DFT results

Task: estimate the DFT (PBEsol) result for the (031) surface of Cu3TeSe2 in Imm2 (remark: perhaps lowered by a distortion).
Answer: γ_surf 0.30 J/m2